Computed values

- Co [Fm-3m], Cu-C pair (Cu on Co's site and interstitial C), 108-site supercell, 1.93 Å apart, sharing 4 host neighbours, C beside 5 Co: RPBE on rescaled r2SCAN geometries (remark: not checked against measurements) binding energy Eb (positive values indicate an attractive interaction) -0.257 eV
- an O vacancy near the interface of amorphous La2O3 on amorphous SiO2, 5.8 Å into the amorphous SiO2 from interface 2, at a site bonded to 2 Si: DFT-r2SCAN (remark: one site in one model; a metastable level in HSE06; the same calculation in HSE06 missed its lab check) (+1/0) charge transition level above the VBM of amorphous La2O3 0.73 eV
- bare (110) face of GaAs, C atom (bonded to 3 H and N; one of 6 alike) of intact adsorbed ZrCp(NMe2)3, coverage 0.74 per nm²: r2SCAN on r2SCAN+rVV10 geometries C Bader charge (ground state) 0.38 e, Bader charge on C in the core-hole state, including the charge of the hole -0.74 e, adsorbate Bader electron gain in the core-hole state (overstates charge transfer) 0.13, range (max − min) of C 1s shifts over like atoms in the initial-state approximation 0.45 eV
- an extra Rh atom in amorphous GeS2, Fermi level at mid-gap: HSE06 on r2SCAN geometries (remark: not checked against measurements; a learned potential made the glass; no lower charge was tried; the guest binds to a flaw of the glass in some cells) energetically favoured charge state -1 e
- amorphous In2O3, hydroxyl's O at interstitial H (charge +1): r2SCAN with half a core hole (remark: such values missed their lab check; a learned potential made the glass; some sites aren't minima in HSE06; some sites include a lasting rearrangement of the glass) O K-edge XAS onset energy averaged over 29 sites (at a cross section of 0.25 Mb, broadened by 1 eV, aligned to the experimental ZnO peak) 533.19 eV, lower end of the range of oxygen K-edge onsets across 29 sites (defined at 0.25 Mb, 1 eV spectral broadening, energy axis calibrated with the measured ZnO peak) 532.44 eV, highest O K-edge XAS onset energy among 29 sites (at a cross section of 0.25 Mb, broadened by 1 eV, aligned to the experimental ZnO peak) 534.17 eV, site-to-site variation in the oxygen K-edge onset (1σ, 29 sites) 0.42 eV, mean O K-edge absorption onset over the 6 sites bonded to 2 In (cross-section threshold 0.25 Mb, 1 eV broadening, calibrated to the measured ZnO peak) 532.72 eV, mean O K-edge absorption onset over the 22 sites bonded to 3 In (cross-section threshold 0.25 Mb, 1 eV broadening, calibrated to the measured ZnO peak) 533.31 eV
- freestanding ZnO thin film with (10-10) orientation and 6 cation layers derived from the wurtzite structure (P63mc), 2×1 cell, bare, doped with 1 Ca for Zn per 34 Å² cell, dopants in the middle layers: one-shot HSE06 on r2SCAN+rVV10 orbitals and geometries (remark: not checked against measurements) solution energy (taking up rock-salt CaO and giving off wurtzite ZnO) 0.512 eV per Ca
- amorphous Hf2Si2O5N2, reaction Si-O + H2 → Si-H + H-O of one molecule with one Si-O bond, at one 1.64 Å bond picked for a low transition state, with the attacked Si bonded to 3 O and 1 N, and the leaving O to 1 Si and 2 Hf at angles of 90° and 138° to the bond: rev-vdW-DF2 on r2SCAN+rVV10 geometries (remark: the same calculation in r2SCAN+rVV10 missed its lab check on reaction energies; a learned potential made the glass; other bonds change too; the search is unsure in glasses with a metal; the attacked bond doesn't fully break) reaction energy relative to the gas-phase molecule and the pristine glass (negative = exothermic) 0.98 eV
- breaking of the Si-O bond in a cluster model of SiO2, Si(OH)2F-OSiH3, on reaction with HF2⁻ in the aqueous phase, 2 further explicit waters, etchant at 1 mol/L, an alternative to the lowest path found, associative path: r2SCAN-D4/SMD//B3LYP-D4 (remark: this method missed its lab check) maximum Gibbs energy rise from the reactants or any minimum to a later transition state at 25 °C 30.8 kJ/mol
- m-HfO2, (Sc_{Hf} + Ta_{Hf}) complex, charge -1, spin 1/2, about C1 symmetry, nucleus: Sc with 7 O at 2.06 to 2.34 Å, part of the defect, 3.25 Å from the atom with the most spin: DD-PBE0 on HSE06 geometries (remark: transition-metal guests' couplings missed their lab check) Fermi contact hyperfine coupling of ⁴⁵Sc 4.90 MHz, b(⁴⁵Sc) (where A∥ = a + 2b) 0.58 MHz
- monoclinic ZrO2 [P21/c], vanadium (V, which isn't a vacancy) on Zr's site, charge -2, spin 3/2, about C1 symmetry, nucleus: Zr with 7 O at 2.03 to 2.28 Å, 3.14 Å from the atom with the most spin: DD-PBE0 on HSE06 geometries (remark: hardly checked against measurements for such a metal; the isotropic part is numerically unsure by about 3 MHz; the isotropic part lacks core polarization) isotropic hyperfine parameter a for zirconium-91 -1.63 MHz
- Mo(110), with half a layer of O in threefold hollows (2×1), one impact of a neutral 15 eV Ar atom, incident along the normal, aimed at a point 0.1 Å from the middle of the widest gap between the top atoms, on a line that passes 1.57 Å from Mo 0.1 Å below the top and 1.60 Å from Mo 0.1 Å below the top, slab at 0 K, depths below the host's highest atom, negative above it: r2SCAN molecular dynamics (remark: one trajectory, not a mean) depth of the impinging particle after 1.3 fs of simulation time -3.86 angstrom, depth of the impinging particle after 8.9 fs of simulation time -3.21 angstrom, depth of the impinging particle after 16.6 fs of simulation time -2.56 angstrom, depth of the impinging particle after 24.5 fs of simulation time -1.91 angstrom, depth of the impinging particle after 33.1 fs of simulation time -1.27 angstrom, depth of the impinging particle after 40 fs of simulation time -0.91 angstrom
- rhombohedral AlLaO3 [R-3c, No. 167], vanadium-on-Al substitution, in its lowest form at each charge: DFT-HSE06 (remark: rough, as the host's stress is far from linear; the supercell may bias an open shell's anisotropy; not checked against measurements) shift of the defect formation energy on -1.5% hydrostatic volume change, q = +1, Fermi level pinned at the valence band maximum 64 meV, shift of the defect formation energy on +1.5% hydrostatic volume change, q = +1, Fermi level pinned at the valence band maximum -61 meV, formation energy at +2% (001) biaxial strain relative to the unstrained crystal, charge state +1, Fermi level at the valence band maximum -52 meV, E_form(ε = -1%) − E_form(ε = 0), uniaxial σ ∥ [100], q = +1, EF = EV, lowest-energy orientation 78 meV, E_form(ε = +1%) − E_form(ε = 0), uniaxial σ ∥ [100], q = +1, EF = EV, lowest-energy orientation 1 meV